Within DFT-r2SCAN, V_O with added F near the a-SiO$_2$/a-InGaZnO$_4$ interface (at a depth of 6.3 Å in amorphous InGaZnO$_4$ from interface 2) (remark: one site in one model; an unsure charge correction; a lower structure may be missing; not checked against measurements) is found to have an E$_B$, positive when bound, relative to interstitial F 5.1 Å deep in amorphous InGaZnO$_4$, E$_F$ = E$_{VBM}$ of amorphous InGaZnO$_4$ of 0.51 eV, an E$_b$(F) referenced to F interstitial 5.1 Å inside a-InGaZnO$_4$, bound > 0, E$_F$ = midgap of a-InGaZnO$_4$ of 1.54 eV and an E$_B$, positive when bound, relative to interstitial F 5.1 Å deep in amorphous InGaZnO$_4$, E$_F$ = E$_{CBM}$ of amorphous InGaZnO$_4$ of 1.54 eV.